Relaxed structures from a DFT study of Ta on Hf's site near the interface of amorphous HfO2 on amorphous SiO2

They can include metastable forms and reference structures, such as a clean host or a free molecule. Learned potentials proposed many of the starting structures, and made any amorphous part.

A periodic cell (Hf79O300Si70Ta, charge -4, net moment 1 μB), relaxed in HSE06:
450
Lattice="11 11 0 -11 11 0 0 0 24.3671" pbc="T T T"
Si 8.313 13.364 0.047
O -4.004 14.66 0.009
Hf -2.966 7.347 0.12
Hf -7.649 10.871 0.226
Si -3.007 13.385 0.166
Hf -3.266 18.358 0.196
O 0.628 8.983 0.436
O 1.075 14.449 0.469
O 1.312 3.366 0.645
O 7.549 12.142 0.746
O 0.853 19.881 0.707
Hf -6.702 7.672 0.897
O -1.492 2.88 1.011
O -3.899 12.256 0.971
O -1.704 13.851 1.036
Hf 4.19 7.678 1.146
Hf -0.483 15.75 1.115
Hf -0.346 4.721 1.21
O -4.781 8.03 1.174
O 4.979 9.784 1.299
O -9.26 11.428 1.338
O -2.286 5.751 1.382
O 6.085 7.342 1.411
O -2.354 16.785 1.43
O -2.094 8.589 1.462
Hf -3.629 10.088 1.526
Hf 7.156 10.212 1.52
Hf 0.121 10.587 1.502
O 2.139 11.14 1.453
O -2.303 19.693 1.478
Hf -0.079 21.619 1.556
Hf 5.622 13.107 1.659
O -7.503 9.382 1.844
O -6.941 11.976 1.873
Hf 2.36 13.239 1.907
O -1.839 11.118 1.987
Hf -8.651 13.245 2.136
O 4.132 14.508 2.187
O 9.091 11.041 2.256
O 0.628 16.971 2.256
O 3.392 17.766 2.441
O 0.57 5.95 2.458
O 3.307 6.475 2.559
O 2.99 8.854 2.56
O -6.8 14.382 2.596
Hf -5.279 12.965 2.74
O 7.336 13.999 2.723
O 5.89 11.473 2.816
O 0.292 12.466 2.764
Hf 3.81 10.683 2.868
O -5.132 10.832 2.936
O 0.135 1.397 2.967
O 0.177 9.098 3.006
Hf -1.695 12.926 3.038
O -3.575 14.057 2.956
O 0.105 20.209 3.035
Hf -1.834 1.911 3.149
Hf -3.172 4.903 3.062
O -1.166 15.194 3.179
Hf -3.108 16.033 3.195
Hf 1.537 18.701 3.181
O -1.243 4.152 3.251
O 1.652 14.626 3.326
Hf -1.646 8.261 3.435
O -3.407 9.226 3.369
O 7.293 9.423 3.416
Hf -1.865 19.564 3.447
O 1.498 3.505 3.464
O -5.109 5.485 3.487
Hf 1.672 7.686 3.501
Hf -7.274 10.51 3.494
Hf 3.907 16.043 3.554
O -5.011 16.515 3.699
Hf 4.031 5.1 3.765
O 2.802 12.278 3.756
O -8.42 12.089 3.944
O -2.792 6.657 4.171
O -2.774 11.659 4.327
Hf 0.414 16.044 4.277
O -2.727 17.846 4.254
Hf 0.322 4.989 4.424
O -8.265 8.828 4.408
O -0.125 18.166 4.368
O 8.181 11.728 4.471
O -0.213 7.066 4.56
O 2.188 17.051 4.574
O 4.416 10.035 4.741
O -5.572 12.709 4.679
O 2.143 5.938 4.752
Hf 1.295 13.039 4.849
Hf -4.33 10.192 4.859
Hf 6.397 10.566 4.88
Hf 1.104 2.001 5.023
O -0.925 13.39 5.055
O -1.003 2.417 5.178
O 2.114 8.672 5.231
O -6.332 10.219 5.211
O 5.679 12.442 5.195
O -3.454 4.401 5.323
O 3.94 14.903 5.255
O 3.903 3.91 5.429
Hf -4.452 6.292 5.448
O -4.867 8.253 5.396
O -1.678 9.055 5.355
O 0.349 11.247 5.438
O -3.288 15.534 5.38
O -1.666 20.18 5.395
O 4.474 6.406 5.549
O 4.501 17.333 5.544
O 6.106 8.37 5.551
Hf -4.444 17.474 5.582
O -10.721 11.215 5.753
O 1.315 14.91 5.763
O 1.265 3.853 5.901
Hf -1.693 11.391 6.008
O -0.774 16.343 5.98
O -0.892 5.264 6.131
Hf -6.881 8.389 6.103
Hf 4.073 8.486 6.136
Hf 9.181 11.298 6.129
Hf -1.132 18.348 6.174
Hf -1.198 7.302 6.341
Hf -6.529 13.211 6.373
Hf 4.516 13.267 6.404
Hf -2.076 3.621 6.509
O 2.479 12.668 6.533
Hf -1.89 14.668 6.457
Hf 2.757 5.184 6.637
O -8.547 12.633 6.644
Hf 2.787 16.16 6.553
Hf 1.032 9.894 6.725
O 7.287 10.645 6.741
O -3.611 10.679 6.68
O -3.062 6.707 7.003
O -2.924 17.821 7.027
O -2.547 12.863 7.077
O 0.473 19.066 7.148
O 8.399 12.819 7.205
O 0.435 7.984 7.273
O -8.205 9.729 7.329
Hf 0.843 21.107 7.272
O 2.866 9.755 7.412
O 3.162 18.03 7.437
O -6.061 11.558 7.526
O 3.222 7.015 7.552
O -1.008 10.255 7.569
O 4.865 11.587 7.637
O -5.036 13.88 7.613
O 5.966 13.921 7.734
O 9.836 10.33 7.838
O -5.913 8.733 7.877
O 5.073 8.788 7.936
O 3.431 14.719 7.948
O 3.456 3.671 7.997
O 0.077 14.018 8.016
O 1.263 16.535 7.998
O 0.044 2.985 8.115
O 1.278 5.498 8.078
O -5.258 5.743 8.242
Hf -4.152 11.978 8.186
Hf 6.776 11.962 8.242
O -5.188 16.766 8.151
O 1.039 11.291 8.382
Hf 1.831 13.12 8.432
O -2.127 15.286 8.376
Hf 1.87 2.249 8.515
O -2.209 4.231 8.462
O -10.047 11.435 8.765
Hf 1.691 18.411 8.794
Hf -3.265 5.979 8.922
Hf 1.709 7.415 8.855
Hf -6.945 10.346 8.919
Hf -3.194 17.018 8.895
Hf 4.02 10.36 9.023
Hf -0.196 4.611 9.21
O -1.254 6.497 9.211
Hf -5.843 15.002 9.248
Hf -0.131 15.62 9.192
Hf -6.102 7.371 9.338
Hf 4.913 7.376 9.307
Hf 5.086 15.018 9.303
O -1.215 17.478 9.302
Hf -0.676 10.666 9.511
O -7.621 12.27 9.522
O -4.873 10.442 9.552
O 6.123 10.446 9.629
O -2.526 12.075 9.569
O 3.316 12.302 9.59
O 0.438 19.922 9.621
O -7.806 8.517 9.651
O 3.199 8.502 9.734
O 0.472 8.911 9.727
O 8.437 12.094 9.693
O -4.059 7.582 9.797
O 6.961 7.581 9.809
Hf 10.129 10.801 9.786
O 3.781 5.809 9.964
O 3.746 16.829 9.988
O -5.004 13.186 10.07
O -4.098 4.593 10.234
O 5.959 13.19 10.162
O -4.034 15.571 10.151
O 1.414 3.554 10.323
O 1.432 14.583 10.277
O 1.036 6.256 10.512
O -1.908 9.265 10.545
Hf -2.973 13.832 10.53
O 1.07 17.276 10.497
Hf 7.975 13.874 10.615
O 9.09 9.264 10.694
O 0.046 11.962 10.791
O -1.133 14.662 10.835
O -1.158 3.698 10.899
Hf -0.626 7.631 10.884
Hf -3.892 9.358 10.91
Hf -0.58 18.649 10.903
Hf 7.074 9.335 10.986
O -6.973 14.64 11.02
O 4.016 14.669 11.102
O -0.161 0.924 11.204
O 5.161 8.331 11.311
O -5.853 8.352 11.291
O -7.075 10.598 11.281
O 3.939 10.598 11.316
Hf 2.606 5.069 11.414
Hf -6.758 12.672 11.391
Hf 4.255 12.687 11.435
Hf 2.578 16.069 11.466
Hf 0.319 13.582 11.785
Hf 0.297 2.654 11.897
O -2.054 6.597 11.901
O -1.986 17.624 11.972
Si -6.789 9.317 12.208
Si 4.204 9.29 12.215
O -3.653 10.827 12.175
O 7.333 10.834 12.229
O 2.396 12.898 12.342
O -8.59 12.899 12.384
O -3.06 13.353 12.399
O 7.893 13.38 12.483
O 0.317 7.867 12.582
O 0.384 18.895 12.595
O -5.506 12.565 12.908
O 0.962 4.405 12.995
O 3.507 5.891 12.985
O -3.742 8.196 12.951
O 7.277 8.191 13.016
O -8.045 8.712 13.031
O 2.918 8.678 12.985
Si -3.954 12.15 13.027
O 5.466 12.546 12.992
O 1.003 15.31 12.956
Si 7.026 12.147 13.1
O 3.436 16.898 13.082
Si -2.633 7.033 13.308
O -5.789 9.748 13.443
Si -2.575 18.066 13.373
O 5.202 9.704 13.462
O 0.285 12.841 13.669
O 0.35 1.988 13.807
Si -9.166 12.398 13.843
Si 1.823 12.42 13.799
O -9.208 10.811 13.925
O 1.983 10.854 13.963
O -3.334 5.837 14.13
Si 0.024 7.62 14.128
Si -4.82 8.663 14.119
Si 0.079 18.588 14.13
Si 6.181 8.653 14.174
O -3.256 16.89 14.241
Si 4.337 6.03 14.342
O -1.583 7.779 14.3
Si 2.285 9.343 14.331
O -1.372 15.132 14.261
O -1.514 18.821 14.346
O -5.634 7.311 14.394
O 5.377 7.289 14.444
Si -8.727 9.362 14.36
Si 0.223 15.532 14.391
Si 4.319 17.054 14.407
O -1.364 4.212 14.485
Si 0.24 4.607 14.462
O -3.495 11.893 14.563
O 7.501 11.875 14.633
O -5.899 15.611 14.578
O 0.412 17.108 14.638
O 0.408 6.186 14.724
O 5.048 15.619 14.661
O 0.933 8.691 14.913
O 2.724 13.167 14.896
O -8.158 12.949 14.96
O 1.016 19.578 14.98
Si -2.657 4.859 15.231
Si -2.563 15.761 15.172
O -3.926 9.355 15.276
O 7.079 9.354 15.33
O 3.375 9.29 15.515
O -7.669 9.45 15.576
O 3.436 6.248 15.686
Si -3.362 10.83 15.742
O -3.802 3.854 15.825
O 0.828 3.922 15.799
Si 7.755 10.796 15.784
O -3.757 14.834 15.78
O 0.689 14.85 15.781
O 3.555 17.353 15.828
Si -5.375 14.929 15.952
Si 5.572 14.88 16.007
O 9.332 10.823 16.242
O -5.992 13.463 16.247
O 4.902 13.417 16.26
O -2.105 5.778 16.448
O -1.858 10.866 16.364
Si -7.511 12.958 16.429
Si 3.34 12.988 16.372
O -1.776 16.392 16.434
O 0.427 1.438 16.76
O 3.02 11.502 16.877
O 0.238 12.443 16.851
Si 3.374 9.945 16.983
O -4.317 11.254 16.972
Si 0.997 2.951 17.063
Si -7.626 9.933 17.105
O 7.01 11.211 17.145
O -7.681 11.531 17.145
Si 0.847 13.946 17.101
Si 4.121 6.175 17.154
O -5.958 15.829 17.186
Si 4.345 17.211 17.241
O 5.005 15.724 17.285
O 2.588 2.933 17.354
O -5.341 7.146 17.38
Si 10.143 11.651 17.389
O 2.446 13.905 17.373
O 5.169 7.369 17.451
Si -1.036 11.676 17.509
O 4.827 9.93 17.578
O -6.209 9.563 17.73
O 2.403 9.068 17.915
O -8.669 9.13 18.041
Si -2.119 16.745 17.965
O -3.5 17.512 17.96
O -1.759 1.815 18.082
Si -2.017 5.803 18.052
Si -4.855 10.296 18.133
Si 6.202 10.342 18.221
O -1.921 12.851 18.219
O 2.966 6.42 18.257
O 0.247 3.458 18.406
O -3.865 9.054 18.43
O 0.099 14.494 18.44
O 3.328 17.639 18.412
Si 6.361 7.444 18.547
O -2.229 4.299 18.557
O -0.666 6.499 18.574
O 6.937 8.952 18.601
O 10.622 10.706 18.618
O -0.96 17.661 18.573
Si -4.436 7.555 18.652
O -0.597 10.683 18.71
O -3.189 6.598 18.755
O -2.33 15.389 18.806
Si -1.249 3.1 18.921
Si 2.618 7.855 18.972
Si -1.368 14.133 19.057
Si 2.608 18.926 19.106
O -5.083 11.166 19.452
O 5.97 11.224 19.531
O 1.227 18.412 19.679
O 1.273 7.689 19.777
Si -0.244 7.252 19.947
Si -0.345 18.289 19.919
O 5.905 6.913 19.999
O 3.759 8.31 20.012
O -5.189 7.372 20.056
Si 10.011 10.34 20.086
O 8.502 10.86 20.136
O -1.074 8.616 20.235
Si -1.115 10.225 20.187
O -0.957 19.746 20.225
O -7.49 8.483 20.345
O -2.647 10.676 20.397
O -1.309 2.924 20.525
Si -4.038 11.433 20.64
Si 7.095 11.45 20.664
O -3.829 13.011 20.73
O -1.385 13.852 20.658
O 7.241 13.044 20.819
Si 4.74 7.47 21.003
Si -6.338 7.655 21.143
O -0.382 6.24 21.197
O -0.647 17.331 21.175
O -0.254 10.953 21.34
O 10.845 11.046 21.282
Si -2.586 2.887 21.517
O 3.879 6.246 21.604
Si -2.714 13.79 21.597
O 3.976 17.292 21.649
O -3.234 4.313 21.9
O -3.333 15.229 21.908
O 6.689 10.752 22.009
O -4.727 10.922 21.987
O 5.381 8.448 22.079
O -5.618 8.484 22.346
O 1.008 13.044 22.409
O 0.949 1.989 22.689
Si -0.207 6.732 22.749
O 1.123 7.702 22.677
Si 0.503 11.5 22.669
O -5.924 15.246 22.745
O 2.563 15.241 22.719
O 5.174 15.216 22.694
Si -0.519 17.812 22.731
O 0.849 18.757 22.676
Si 0.373 0.465 22.752
O 2.527 4.213 22.792
O 1.783 10.445 22.85
O -2.136 2.176 22.901
Si 3.802 5.256 22.898
Si 5.716 9.824 22.947
Si 3.883 16.195 22.853
O -9.319 10.422 23.037
O -2.506 13.01 23.014
Si -4.303 4.555 23.106
Si -4.865 9.744 23.052
Si -4.392 15.597 23.089
O -1.551 7.492 23.154
O -1.765 18.639 23.232
O -4.227 17.135 23.349
Si 1.848 13.978 23.45
Si 1.993 2.897 23.558
O -4.192 6.057 23.586
Si 1.641 8.938 23.587
Si 1.533 19.828 23.633
O -0.313 16.537 23.7
O -0.062 5.508 23.804
O -7.862 8.703 23.839
O -3.477 9.373 23.785
O 6.92 9.268 24.026
O 10.436 11.157 24.002
O -7.846 12.875 24.046
O 3.17 8.875 24.098
O -0.268 11.441 24.059
O 3.799 6.133 24.229
O 2.878 12.969 24.174
O 3.937 17.004 24.232
O -5.726 10.336 24.285
O 5.275 12.275 24.301
O 7.101 14.508 24.322
Ta 3.836 11.049 24.352
